Simulation summary

* Sr2TeBr2 [C2/m, monoclinic]: PBEsol+D3(BJ) V/N 34.1 Å³ per atom
* MnRh2Al3 [P4/mmm]: r2SCAN magnetic moment 0.44 μ_B/atom
* BaPbIn2N2 [Imma]: PBEsol lowest ω_opt(Γ) (< 0 if imaginary) -184.0 cm-1
* W3Mo6MnCr2 [Imm2, orthorhombic]: r2SCAN V/N 14.6 Å³ per atom
* Ag3Ga [Pm-3m, cubic]: PBEsol V/N 16.4 Å³ per atom
* Rb3K2AgBiSb [R3m, rhombohedral]: r2SCAN+SOC formation energy per atom -0.49 eV/atom
* Ti2PtSi2 [Immm, orthorhombic]: HSE06 formation energy per atom -0.92 eV/atom
* SbAlF6 [R-3, rhombohedral]: HSE06 elastic stiffness c33 55.04 GPa, elastic stiffness c44 33.36 GPa, polycrystalline Poisson's ratio ν (Hill average) 0.004, speed of sound (longitudinal, polycrystalline) 3.515 km s⁻¹, shear sound speed (polycrystalline) 2.480 km s⁻¹, Debye temperature Θ_D from the average sound velocity 324.4 K